Computed values

DFT (PBE) predicts that the (100) surface of FeB-type TiSi in Pnma (12.9 Å film) has a work function φ of 2.93 eV.
WC gives ordered Ta₀.₄Nb₀.₆N(010) in Amm2, #38 (22.2 Å film) a work function φ of 4.21 eV.